1. HfF4(100) facet, reaction Hf* + 4 F* + 3 C2H6(g) → Hf vacancy + HfF(C2H5)3(g) + 3 HF(g) at a top Hf atom (originally bonded to 6 F), cell area 1.52 nm²: r²SCAN+rVV10 (remark: this method missed its lab check on which materials etch) net reaction energy per atom removed 11.12 eV
2. F-covered monoclinic HfO2(-111), 18.3 F atoms/nm², reaction Hf* + 4 F* + Sn(acac)2(g) → Hf vacancy + HfF3(acac)(g) + SnF(acac)(g) at a top Hf atom (originally bonded to already come out onto the surface, 6.3 Å from its site, and has 6 F), reconstructed surface, 1.31 nm² cell: HSE06-D3(BJ)//r²SCAN+rVV10 (remark: r2SCAN+rVV10 missed its lab check on which materials etch; the surface has many rebuilt forms, and lower ones may exist; the surface is metastable, as it has a lower form) net reaction energy per atom removed 2.12 eV
3. amorphous-phase HfF4, reaction Hf* + 4 F* + 4 HCOOH(g) → Hf vacancy + Hf(HCOO)4(g) + 4 HF(g) at a top Hf atom (originally bonded to 6 F), cell area 1.39 nm²: ωB97M-V//r²SCAN+rVV10 (remark: r2SCAN+rVV10 missed its lab check on which materials etch; one site of one small amorphous model) net reaction energy per atom removed 3.54 eV
4. NiCl2(10-14) facet, reaction Ni* + 2 Cl* + 2 H2O(g) → Ni vacancy + Ni(OH)2(g) + 2 HCl(g) at a top Ni atom (originally bonded to 5 Cl), cell area 1.44 nm²: rev-vdW-DF2//r²SCAN+rVV10 (remark: r2SCAN+rVV10 missed its lab check on which materials etch) net reaction energy per atom removed 4.23 eV
5. anatase TiO2(101) after fluorination to 10.3 F nm⁻², reaction Ti* + 4 F* + SiCl4(g) → Ti vacancy + TiF3Cl(g) + SiFCl3(g) at a top Ti atom (originally bonded to 4 O and 2 F), cell area 1.16 nm²: r²SCAN+rVV10 (remark: this method missed its lab check on which materials etch) net reaction energy per atom removed 3.28 eV
6. β-PbF2 (111) surface, reaction Pb* + 2 F* + CH4(g) → Pb vacancy + PbF(CH3)(g) + HF(g) at a top Pb atom (originally bonded to 7 F), cell area 1.35 nm²: r²SCAN+rVV10 (remark: this method missed its lab check on which materials etch; the vacancy's form may be peculiar to r2SCAN+rVV10) net reaction energy per atom removed 4.45 eV
7. CuCl2(001) facet, reaction Cu* + 2 Cl* + 2 CO(g) → Cu vacancy + CuCl2(CO)2(g) at a top Cu atom (originally bonded to 4 Cl), cell area 1.67 nm²: rev-vdW-DF2//r²SCAN+rVV10 (remark: not checked against measurements; a lower magnetic state may exist; its electronic state is in doubt) net reaction energy per atom removed 1.78 eV
8. β-ZrF4 (100) surface, reaction Zr* + 4 F* + CF3COOH(g) → Zr vacancy + ZrF3(CF3COO)(g) + HF(g) at a top Zr atom (originally bonded to 6 F), cell area 1.54 nm²: r²SCAN+rVV10 (remark: this method missed its lab check on which materials etch) net reaction energy per atom removed 3.71 eV
9. bulk iridium (space group Fm-3m), etch reaction Ir(s) + HCOOH(g) → Ir(HCOO)(g) + 0.5 H2(g): rev-vdW-DF2//r²SCAN+rVV10 (remark: only r2SCAN+rVV10 has a lab check's verdict; another spin state is close in energy) net reaction energy per atom removed 6.84 eV
10. LaF3(0001) facet, reaction La* + 3 F* + 3 HCOOH(g) → La vacancy + La(HCOO)3(g) + 3 HF(g) at a top La atom (originally bonded to 9 F), cell area 1.33 nm²: r²SCAN+rVV10 (remark: this method missed its lab check on which materials etch) net reaction energy per atom removed 6.10 eV
11. amorphous-phase AlOF, reaction Al* + 3 F* + 3 SiI4(g) → Al vacancy + AlI3(g) + 3 SiFI3(g) at a top Al atom (originally bonded to 4 F and 2 O), reconstructed surface, 1.39 nm² cell: r²SCAN+rVV10 (remark: this method missed its lab check on which materials etch; one site of one small amorphous model) net reaction energy per atom removed 4.83 eV
12. F-covered bixbyite In2O3(111) with 3.4 F atoms per nm², reaction In* + 3 F* + TMEDA(g) → In vacancy + InF3(TMEDA)(g) (TMEDA = tetramethylethylenediamine) at a top In atom (originally bonded to 3 O and 3 F), cell area 1.78 nm²: HSE06-D3(BJ)//r²SCAN+rVV10 (remark: not checked against measurements) net reaction energy per atom removed 3.86 eV
13. fluorinated β-Ga2O3(010) with 11.6 F/nm², reaction Ga* + 3 F* + HNMe2(g) → Ga vacancy + GaF2(NMe2)(g) + HF(g) at a top Ga atom (originally bonded to 3 F and 2 O), cell area 1.37 nm²: rev-vdW-DF2//r²SCAN+rVV10 (remark: r2SCAN+rVV10 missed its lab check on which materials etch; the surface is metastable, as it has a lower form) net reaction energy per atom removed 4.17 eV
14. fluorinated α-Al2O3(0001), θ(F) = 15.3 nm⁻², reaction Al* + 3 F* + HCl(g) → Al vacancy + AlF2Cl(g) + HF(g) at a top Al atom (originally bonded to 3 O and 3 F), cell area 1.37 nm²: r²SCAN+rVV10 (remark: this method missed its lab check on which materials etch) net reaction energy per atom removed 5.07 eV
15. AlF3 (bulk) (space group R-3c), etch reaction AlF3(s) + HCl(g) → AlF2Cl(g) + HF(g): HSE06-D3(BJ)//r²SCAN+rVV10 (remark: only r2SCAN+rVV10 has a lab check's verdict) net reaction energy per atom removed 3.29 eV
16. ScF3 (bulk) (space group Pm-3m), etch reaction ScF3(s) + 2 NH3(g) → ScF3(NH3)2(g): HSE06-D3(BJ)//r²SCAN+rVV10 (remark: only r2SCAN+rVV10 has a lab check's verdict) net reaction energy per atom removed 1.19 eV
17. CoCl2(10-14) facet, reaction Co* + 2 Cl* + en(g) → Co vacancy + CoCl2(en)(g) (en = ethylenediamine) at a top Co atom (originally bonded to 5 Cl), cell area 1.49 nm²: r²SCAN+rVV10 (remark: not checked against measurements) net reaction energy per atom removed 0.66 eV
18. bulk cobalt (space group P63/mmc), etch reaction Co(s) + 2 CO(g) → Co(CO)2(g): r²SCAN+rVV10 net reaction energy per atom removed 1.07 eV
19. F-covered monoclinic HfO2(-111), 18.3 F atoms/nm², reaction Hf* + 4 F* + 3 Sn(acac)2(g) → Hf vacancy + HfF(acac)3(g) + 3 SnF(acac)(g) at a top Hf atom (originally bonded to already come out onto the surface, 6.3 Å from its site, and has 6 F), reconstructed surface, 1.31 nm² cell: HSE06-D3(BJ)//r²SCAN+rVV10 (remark: r2SCAN+rVV10 missed its lab check on which materials etch; the surface has many rebuilt forms, and lower ones may exist; the surface is metastable, as it has a lower form) net reaction energy per atom removed 1.71 eV
20. Cu(111) with an adatom, reaction Cu* + 2 HCl(g) + PMe3(g) → CuCl2(PMe3)(g) + H2(g) at the added Cu atom (originally bonded to 3 Cu), 1.37 nm² cell: RPBE//r²SCAN+rVV10 (remark: not checked against measurements) net reaction energy per atom removed -1.08 eV
21. fluorinated (110) face of rutile-phase SnO2 carrying 9.3 fluorine atoms per square nanometer, reaction Sn* + 4 F* + 2 SiCl4(g) → Sn vacancy + SnF2Cl2(g) + 2 SiFCl3(g) at a top Sn atom (originally bonded to 5 O and 1 F), cell area 1.29 nm²: rev-vdW-DF2//r²SCAN+rVV10 (remark: r2SCAN+rVV10 missed its lab check on which materials etch; sensitive to the slab's thickness) net reaction energy per atom removed 2.94 eV
22. NiO (bulk) (space group Fm-3m), etch reaction NiO(s) + 2 HCl(g) + 2 NMe3(g) → NiCl2(NMe3)2(g) + H2O(g): rev-vdW-DF2//r²SCAN+rVV10 (remark: only r2SCAN+rVV10 has a lab check's verdict) net reaction energy per atom removed -1.64 eV
23. δ-ZnCl2(100) surface, reaction Zn* + 2 Cl* + 2 PMe3(g) → Zn vacancy + ZnCl2(PMe3)2(g) at a top Zn atom (originally bonded to 4 Cl), cell area 1.82 nm²: ωB97M-V//r²SCAN+rVV10 (remark: not checked against measurements) net reaction energy per atom removed 0.51 eV
24. ZnF2 (bulk) (space group P42/mnm), etch reaction ZnF2(s) + 2 HBr(g) → ZnBr2(g) + 2 HF(g): r²SCAN+rVV10 net reaction energy per atom removed 1.20 eV